Computed values

| Crystal | Space group | Theory | Result |
|---|---|---|---|
| Ba2YAg5Se6 | C2/m | r2SCAN+rVV10 | mean phonon frequency (Ag) 82 cm-1; mean phonon frequency (Ba) 84 cm-1; mean phonon frequency (Y) 126 cm-1; mean phonon frequency (Se) 134 cm-1 |
| trigonal As$_2$Be$_2$Mg | P-3m1, no. 164 | r2SCAN meta-GGA | mean phonon frequency (Mg) 193 cm-1; mean phonon frequency (Be) 410 cm-1; mean phonon frequency (As) 167 cm-1 |
| monoclinic O$_6$RhSr$_2$Zn | P2$_1$/c, no. 14 | r2SCAN meta-GGA | mean phonon frequency 291 cm-1; Debye temperature of the mean phonon frequency 559 K; widest phonon gap 8 cm-1; zero point energy 54.2 meV/atom; isochoric specific heat at 298 K 0.469 J/(g K) |
| triclinic AuF$_6$Ti | P-1, no. 2 | r2SCAN+U+rVV10 | mean phonon frequency (Au) 103 cm-1; mean phonon frequency (Ti) 345 cm-1; mean phonon frequency (F) 290 cm-1 |
| monoclinic ordered Mg$_{0.125}$Zn$_{0.875}$O | Cm, no. 8 | r2SCAN meta-GGA | mean phonon frequency (Mg) 358 cm-1; mean phonon frequency (Zn) 185 cm-1; mean phonon frequency (O) 451 cm-1 |
| monoclinic CrMn$_5$O$_8$ | C2/m, no. 12 | r2SCAN+U | mean phonon frequency (Mn) 247 cm-1; mean phonon frequency (Cr) 308 cm-1; mean phonon frequency (O) 439 cm-1 |
| tetragonal double perovskite Ba$_2$O$_6$TaY | - | r2SCAN meta-GGA | mean phonon frequency (Ba) 95 cm-1; mean phonon frequency (Y) 209 cm-1; mean phonon frequency (Ta) 180 cm-1; mean phonon frequency (O) 370 cm-1 |
| hexagonal SeZn | - | r2SCAN meta-GGA | mean phonon frequency (Zn) 146 cm-1; mean phonon frequency (Se) 161 cm-1 |
| orthorhombic Ca$_2$MgPd$_2$ | Immm, no. 71 | r2SCAN meta-GGA | mean phonon frequency (Ca) 155 cm-1; mean phonon frequency (Mg) 222 cm-1; mean phonon frequency (Pd) 94 cm-1 |
| hexagonal FeInO$_3$ | P6$_3$/mmc, no. 194 | r2SCAN+U | mean phonon frequency (Fe) 264 cm-1; mean phonon frequency (In) 168 cm-1; mean phonon frequency (O) 434 cm-1 |
| hexagonal CrS$_8$W$_3$ | P-6m2, no. 187 | r2SCAN+rVV10 | mean phonon frequency 283 cm-1; Debye temperature of the mean phonon frequency 542 K; widest phonon gap 17 cm-1; zero point energy 52.6 meV/atom; isochoric specific heat at 298 K 0.294 J/(g K) |
| MoSi2-type Ti2Zn | I4/mmm | r2SCAN meta-GGA | mean phonon frequency (Ti) 209 cm-1; mean phonon frequency (Zn) 142 cm-1 |
| monoclinic PSiZn | Cm, no. 8 | r2SCAN+rVV10 | mean phonon frequency (Zn) 141 cm-1; mean phonon frequency (Si) 322 cm-1; mean phonon frequency (P) 299 cm-1 |
| rhombohedral K$_4$SbSe$_8$Y$_3$ | R-3m, no. 166 | r2SCAN+rVV10 | mean phonon frequency (K) 124 cm-1; mean phonon frequency (Y) 139 cm-1; mean phonon frequency (Sb) 100 cm-1; mean phonon frequency (Se) 128 cm-1 |
| YSF | Pnma | r2SCAN meta-GGA | mean phonon frequency (Y) 165 cm-1; mean phonon frequency (S) 230 cm-1; mean phonon frequency (F) 282 cm-1 |
| C5H12ClNO2 | P21 | r2SCAN+rVV10 | mean phonon frequency (C) 844 cm-1; mean phonon frequency (H) 1687 cm-1; mean phonon frequency (O) 488 cm-1; mean phonon frequency (N) 729 cm-1; mean phonon frequency (Cl) 126 cm-1 |
| Ca3P3N7 | P2/c | r2SCAN meta-GGA | mean phonon frequency (Ca) 182 cm-1; mean phonon frequency (P) 583 cm-1; mean phonon frequency (N) 594 cm-1 |
| η-CCr$_3$Nb$_3$ | - | r2SCAN meta-GGA | mean phonon frequency 272 cm-1; Debye temperature of the mean phonon frequency 522 K; widest phonon gap 242 cm-1; zero point energy 50.6 meV/atom; isochoric specific heat at 298 K 0.333 J/(g K) |
| triclinic Br$_5$Nb | P-1, no. 2 | r2SCAN+rVV10 | mean phonon frequency (Nb) 186 cm-1; mean phonon frequency (Br) 113 cm-1 |
| orthorhombic Na$_2$HPO$_3$·5H$_2$O | Pmn2$_1$, no. 31 | r2SCAN+rVV10 | mean phonon frequency (Na) 186 cm-1; mean phonon frequency (H) 1681 cm-1; mean phonon frequency (P) 573 cm-1; mean phonon frequency (O) 403 cm-1 |
| monoclinic MgTe$_3$Zn$_2$ | Cc, no. 9 | r2SCAN+rVV10 | mean phonon frequency (Mg) 235 cm-1; mean phonon frequency (Zn) 136 cm-1; mean phonon frequency (Te) 109 cm-1 |
| orthorhombic O$_2$TeY$_2$ | Fddd, no. 70 | r2SCAN meta-GGA | mean phonon frequency (Y) 168 cm-1; mean phonon frequency (O) 388 cm-1; mean phonon frequency (Te) 102 cm-1 |
| orthorhombic Al$_2$BaSe$_4$ | Cccm, no. 66 | r2SCAN+rVV10 | mean phonon frequency (Ba) 80 cm-1; mean phonon frequency (Al) 316 cm-1; mean phonon frequency (Se) 140 cm-1 |
| orthorhombic GePdZr | Pnma, no. 62 | r2SCAN meta-GGA | mean phonon frequency (Zr) 164 cm-1; mean phonon frequency (Pd) 137 cm-1; mean phonon frequency (Ge) 194 cm-1 |